Computed values

Within DFT (r2SCAN), the V_O⁰ defect in CdO3Zn2 in Cmc2_1 (O-rich) is found to have a formation energy of 3.39 eV.
Within DFT (r2SCAN), interstitial F in MnNi15Zn4 in P4/mmm is found to have a binding energy (BE) of one additional F atom of -0.35 eV, a partial atomic volume of a single added F atom of 15.5 Å^3 and a difference in total cell magnetic moment (with minus without one interstitial F atom) of 0.87 μB.
SrV3O8 in C2/m was studied in hybrid DFT (HSE06), where its theoretical VBM–CBM gap equals 2.42 eV.
When SiC (F-43m) is measured, the band gap is 2.36 eV (3C, 300 K). beta-carborundum was studied in GW (G₀W₀@r2SCAN), where its theoretical VBM–CBM gap equals 2.57 eV.
Within DFT (r2SCAN), the V_Cu⁰ defect in kesterite-type Cu2SiTe4Zn (Cu-rich) is found to have a formation energy of 0.14 eV.
The V_Al⁰ defect in AlTeY2 in Cmcm was studied in DFT (r2SCAN), where its ΔM_tot per vacancy equals 0.00 μB.
Within DFT (r2SCAN), Al4C2SSe in Pc is found to have a shear modulus μ of 70 GPa and a tensile modulus of 174 GPa.
Within DFT (r2SCAN), K2TeO4 in I4/mmm is found to have a net spin moment of 0.00 μB/atom.
Within RPBE, the (0 0 1) surface plane of As4GeZn2 in Pnma (remark: on (001), C nearest to Zn, O to As and Zn) is found to have a final-state energy E_FS for CO2 dissociation (adjacent fragments, RPBE) of 1.57 eV.
AgCeO12P4 in P2_1/c was studied in r2SCAN+U, where its heat of formation equals -2.55 eV atom⁻¹.
Ag2CuPTe4 in I-4 was studied in HSEsol, where its net spin moment equals 0.00 μB/atom.
Within DFT (r2SCAN), the V_Tl⁰ defect in Ho2Tl3 in P4/m (remark: 4f moments left out) is found to have a ΔM_tot per vacancy of 0.00 μB.
The (0 0 1) surface plane of F22O4Te5 in I4_1/a was studied in r2SCAN+rVV10, where its surface energy γ equals 0.10 J m-2.
Within DFT (r2SCAN), ThCu2Sn2 in P4/nmm is found to have an elongation of the equilibrium crystal shape of 1.05, a Wulff shape flatness of 1, a largest {hkl} Wulff area fraction of 29 %, an average surface energy γ_avg of the Wulff particle of 1.06 J m-2, a formation energy of a 5 nm nanoparticle of -0.200 eV atom⁻¹ and a sphericity of the equilibrium crystal shape of 0.97.
The (20-1) surface of Y2Br3 in C2/m was studied in HSE06, as a correction to r2SCAN+rVV10, where its HSE06 depth of the valence band maximum below the vacuum level equals 3.96 eV and its depth of the HSE06 conduction band minimum below the vacuum level equals 2.78 eV.
Within DFT (r2SCAN), Au5V in Cmmm is found to have a crystal density of 16.64 g/cm³, an E_hull (compound itself excluded from the hull) of 39 meV per atom, a crystal binding energy relative to isolated atoms of 3.68 eV atom⁻¹ and a density of states at the Fermi level of 0.36 per eV per atom.